Calculated properties

BaIn (Cmcm) (r2SCAN structure, axes c < a < b) was studied in PBEsol, where its ballistic conductance per unit area across the (111) plane equals 0.148 ×10¹⁵ S/m². Magnesium replacing silicon paired with nitrogen replacing oxygen (MgSi–NO) in quartz (silica) (P3_221, #154) (charge 0, spin 1/2, about C1 symmetry, nucleus: Mg with 3 O at 1.84 to 2.30 Å and 1 N at 2.10 Å, part of the defect, 2.1 Å from the atom with the most spin) was studied in PBEsol on HSE06 geometries, where its magnesium-25 quadrupole coupling constant eQV_zz/h equals -20.3 MHz and its net unpaired spin inside the atomic Voronoi polyhedron equals 0.001 electrons.